DFT results

* BiTa6O10(AsO4)5 (space group P1): hybrid DFT (HSE06) calculated band gap with spin-orbit coupling 3.15 eV